Computed values

| Formula | Symmetry | System | Theory | Calculated band gap [eV] |
|---|---|---|---|---|
| GeS$_{4}$Zn$_{3}$ | No. 25 | - | hybrid DFT (HSE06) | 1.75 |
| AuInS | No. 166 | - | SG4 | 0.00 |
| MoPd$_{8}$V | No. 83 | lattice fixed to that of VMoNi$_{8}$ | r2SCAN+rVV10 | 0.00 |
| C$_{3}$Cr$_{2}$NTi$_{2}$ | No. 166 | - | WC | 0.00 |
| HfSc$_{2}$Zn$_{6}$Zr$_{3}$ | No. 107 | +2% isotropic strain within the (001) plane | SCAN+rVV10 | 0.00 |
| Ni4Cu3 | I4/mmm | +1.5% biaxial strain in the (001) plane | HISS | 0.00 |
| HfO$_{3}$Zn | No. 148 | - | hybrid DFT (HSE06) | 5.79 |
| Y2Rh4In3 | P-3m1 | - | DFT (r2SCAN) | 0.00 |
| CaLu2TiP4 | P2/m | - | hybrid DFT (HSE06) | 0.00 |
| Al$_{2}$CuInO$_{5}$ | No. 156 | - | hybrid DFT (HSE06) | 0.00 |
| CdPb$_{3}$Te$_{4}$ | No. 166 | - | GW (G0W0 from r2SCAN) | 0.77 |
| FeRh$_{4}$Si$_{2}$ | No. 166 | - | PBEsol+DMFT | 0.00 |